Computed values

1. reaction of adsorbed H2 with adsorbed F to give adsorbed HF and adsorbed H on Ru(0001) pre-covered with 11.8 F atoms per nm², lateral cell area: 1.02 nm²: rev-vdW-DF2 (remark: not checked against measurements; an adsorbed state may be short-lived) reaction energy E_rxn, non-interacting separate adsorbates -1.21 eV
2. short-circuited SrRuO3/PbTiO3/SrRuO3 (001) capacitor with a tetragonal P4mm film and RuO2-terminated electrodes, 17 cation planes thick, ending in PbO, cubic perovskite SrRuO3 strained to fit the film, abrupt single-domain model, with Ca in place of all the outermost cations at its top interface, at the top electrode: LDA on r2SCAN+rVV10 geometries (remark: the same calculation in r2SCAN+rVV10 missed its lab check; sensitive to spin; a band edge is near the Fermi level in r2SCAN+rVV10, so carriers may spill into the film; includes any change in the interface's bonding) Φn(P away from electrode) − Φn(P toward electrode) 1.31 eV
3. non-crystalline In–Ga–Zn oxide with [In]:[Ga]:[Zn] = 2:1:2, O atom (bonded to 2 In and 1 Zn; 3.59 Å from the defect) at interstitial H (charge -1; as H on metal; nearest metals Zn at 1.7 Å, Zn at 1.8 Å, In at 3.0 Å, Ga at 3.0 Å and In at 3.2 Å): HSE06 on r2SCAN geometries (remark: such values missed their lab check; a learned potential made the glass; usually not the lowest form at this charge) ¹⁷O quadrupolar coupling constant C_Q 6.05 MHz
4. gas-phase oxygen transfer Rh(EtCp) + N2O → RhO(EtCp) + N2: ωB97M-V//ωB97X-D3(BJ) Eckart tunneling enhancement factor at 100 °C for the highest TS of the reaction on the triplet surface 1, Eckart tunneling enhancement factor at 200 °C for the highest TS of the reaction on the triplet surface 1, Eckart tunneling enhancement factor at 300 °C for the highest TS of the reaction on the triplet surface 1, Eckart tunneling enhancement factor at 400 °C for the highest TS of the reaction on the triplet surface 1